DFT results

Ag ad-cluster of 3 atoms on Rh(111), most favorable lying-down configuration
functional: DFT (PBEsol)
smallest Ag-Ag separation within the cluster: 2.80 Å
nearest-neighbor distance to a surface Rh atom: 2.70 Å
sum of the Bader charges of the cluster atoms: 0.21 e
Hirshfeld-partitioned net spin moment on the supported cluster: 0.0 Bohr magnetons
binding energy of the cluster to the surface, relative to the free cluster in the same frozen geometry (positive if bound): 6.00 eV